Calculated properties

r2SCAN+D3(BJ) run on CaZnAsCl (R-3m) finished: formation energy = -1.54 eV per atom
r2SCAN run on rhombohedral Fe6Co (R-3m), (0001) surface, 11.3 Å film (remark: doubtful: it includes the strain energy of another functional's geometry) finished: surface energy = 2.86 J/m²
PBEsol run on Zr4Mn (I4/m) finished: density of states within about 0.2 eV of the Fermi level = 1.084 states/eV per atom, shear modulus (Hill average) = 32.14 GPa, Young's modulus (Hill average) = 87.70 GPa, elastic constant C11 = 160.2 GPa, elastic constant C12 = 84.28 GPa, elastic constant C13 = 68.99 GPa
WC run on tetragonal YPd2Si2 (I4/mmm), (100) surface, 12.3 Å film finished: density of states within about 0.2 eV of the Fermi level = 0.624 states/eV per atom